Calculated properties

Task: estimate the transition-state theory on r2SCAN+rVV10 result for the reaction [C8H20NSi]* + HfCp(NMe2)3 → NMe2* + [C8H20NSi]Hf(C5H5)(NMe2)2* (HfCp(NMe2)3 = (cyclopentadienyl)tris(dimethylamido)hafnium) at a full inhibitor layer of butyl(dimethylamino)dimethylsilane (bound by SiMe2(nBu)(NMe2) → SiC8H20N* + ½ H2; 1.3 per nm²) on bare Cu(111) surface (1.48 nm² cell, gas at 10 Pa) (remark: not checked against measurements; a structure isn't fully relaxed; from a constrained structure, not a true saddle; the final products' energy is unknown; with estimated vibrations).
Answer: log10 of the net rate per site in s⁻¹ at 150 °C, ignoring competing reactions -24.8, log10 of the net rate per site in s⁻¹ at 250 °C, ignoring competing reactions -20.6 and log10 of the net rate per site in s⁻¹ at 350 °C, ignoring competing reactions -17.7